DFT results

formula & symmetry & case & theory & E$_{vac}$ − E$_F$ [eV] \\
\hline
CoNiGe$_2$(010) & Pmc2$_1$, orthorhombic & 11.9 Å thick layer & DFT (LDA) & 4.48 \\